Simulation summary

Within HSE06, KAgO<sub>2</sub> (space group Pmmm, #47) (under biaxial strain of -3% in the (001) plane, other dimensions fixed) is found to have a theoretical band gap E<sub>g</sub> of 2.45 eV.
Within r2SCAN, GaAlSTeSe (space group P1, #1) is found to have a reciprocal of the direction-averaged inverse hole effective mass of 0.618 m_0 and a median energy of optical excitations of 5.505 eV.
Within r2SCAN+D3(BJ), C18H10Te4 (space group P-1) (at 3 GPa) is found to have a lowest zone-centre optic mode frequency (negative when imaginary) of 44.74 cm^-1.
Within WC, Zr<sub>2</sub>Si (space group P4/nmm, #129) (remark: doubtful: it includes the strain energy of another functional's geometry) is found to have a formation enthalpy of -0.72 eV per atom. In the lab, Zr2Si (I4/mcm) shows a formation enthalpy of -210 kJ/mol, or -0.724 eV/atom (298 K).
Within PET-OMat-S (machine-learned potential), Ni<sub>4</sub>In<sub>3</sub>Sn<sub>2</sub>Sb (space group P3m1, #156) is found to have a lowest zone-centre optic mode frequency (negative when imaginary) of 56.55 cm^-1.
Within PBEsol, Co<sub>9</sub>Cu<sub>5</sub> (space group Amm2, #38) (biaxial ε<sub>∥</sub> = +2.4%, (001) plane) is found to have a net magnetic moment μ of 1.03 μ_B/atom.
Fe<sub>9</sub>Al<sub>2</sub>Ga (space group C2/m, #12) (chemically ordered, C2/m) was studied in SOGGA (remark: doubtful: it includes the strain energy of another functional's geometry), where its energy relative to the Immm ordering equals 0.078 meV per atom.
Within r2SCAN, CdSnBr<sub>6</sub> (space group R-3, #148) is found to have a formation enthalpy of -0.93 eV per atom.
Mn<sub>2</sub>RuGa<sub>3</sub> (space group P4/mmm, #123) was studied in PBEsol (remark: doubtful: it relaxed to a cell whose proportions differ from the given one's by over 8%), where its DOS near E<sub>F</sub> (about ±0.4 eV) equals 0.736 states/eV per atom and its maximum local spin moment equals 2.070 μ_B.
Pb2ZnSnTe4 (space group P4/mmm) (at 0.5 GPa) was studied in r2SCAN, where its a equals 4.488 angstrom, its lattice constant c equals 12.50 angstrom, its D<sub>calc</sub> equals 7.315 g/cm^3, its nearest-neighbor distance averaged over all atoms equals 3.015 angstrom, its shortest bond length from Pb to its first coordination sphere equals 3.049 angstrom and its longest Pb–neighbour distance in the first coordination sphere equals 3.201 angstrom.
CdSnP2 (space group Pmn21) was studied in HSE06 (remark: doubtful: it includes the strain energy of another functional's geometry), where its energy relative to the I-42d ordering equals 66.26 meV per atom.
Within r2SCAN, Y<sub>3</sub>Sc<sub>3</sub>Al<sub>2</sub>N<sub>8</sub> (space group R3m, #160) (under uniaxial strain of +0.75% in the [1-100] direction) is found to have a volume of 11.8 Å3/atom.
Fe<sub>4</sub>CoNi<sub>15</sub> (space group P4/mmm, #123) was studied in HISS, where its DOS near E<sub>F</sub> (about ±0.4 eV) equals 0.162 states/eV per atom, its spin polarization near the Fermi level equals 10.47 % and its maximum local spin moment equals 3.594 μ_B.
Sc<sub>4</sub>Pt<sub>3</sub>Zn (space group P4/mmm, #123) (biaxial ε<sub>∥</sub> = +1.6%, (001) plane) was studied in SG4, where its DOS near E<sub>F</sub> (about ±0.2 eV) equals 0.558 states/eV per atom and its mean in-plane normal stress in the tension-positive convention equals 2.707 GPa.
Within rev-vdW-DF2, Ni<sub>5</sub>SnS<sub>2</sub> (space group I4/mmm, #139) (cell parameters taken from Ni<sub>5</sub>GeS<sub>2</sub>) is found to have a DOS near E<sub>F</sub> (about ±0.2 eV) of 0.575 states/eV per atom.
Within HSE06, Sr3Mg2Ag2As4 (space group P-3m1) is found to have a conduction-band effective mass of 0.08 m_0.